Calculated properties

Pt2Si (100)/GaSb (100) contact | r2SCAN+rVV10 with HSE06 band edges (remark: this method failed a lab check: a barrier's change between two metals on one substrate) | n-type barrier height 0.431 eV | p-type barrier height 0.183 eV
Ba2Nb5O9 (001)/6H SiC (10-10) contact | r2SCAN+rVV10 with HSE06 band edges (remark: this method failed a lab check: a barrier's change between two metals on one substrate) | n-type barrier height 1.67 eV | p-type barrier height 1.25 eV
TiAlN2 (001) [rock salt (100)]/Gd3GaO6 (110) contact | r2SCAN+rVV10 with HSE06 band edges (remark: this method failed a lab check: a barrier's change between two metals on one substrate; 4f levels left out) | n-type barrier height 0.458 eV | p-type barrier height 4.87 eV
YP (100)/BeTe (100) contact | r2SCAN+rVV10 with HSE06 band edges (remark: this method failed a lab check: a barrier's change between two metals on one substrate) | n-type barrier height 2.25 eV | p-type barrier height 0.134 eV
I41/amd Mo2N(100) on Pnma GeSe(100) | r2SCAN+rVV10 with HSE06 band edges (remark: this method failed a lab check: a barrier's change between two metals on one substrate) | n-type barrier height 0.408 eV | p-type barrier height 0.924 eV
monolayer phosphorene on Pt(100) | r2SCAN+rVV10 with HSE06 band edges (remark: the sheet didn't stay whole; this method failed a lab check: a barrier's change between two contacts, against spectra) | n-type barrier height 0.301 eV | p-type barrier height 1.22 eV
Au (100)/BaMoO4 (001) contact | r2SCAN+rVV10 with HSE06 band edges (remark: this method failed a lab check: a barrier's change between two metals on one substrate) | n-type barrier height 1.99 eV | p-type barrier height 3.54 eV
TiN (100)/TiS2 (0001) contact | r2SCAN+rVV10 with HSE06 band edges (remark: this method failed a lab check: a barrier's change between two metals on one substrate) | n-type barrier height 0.242 eV | p-type barrier height 0.373 eV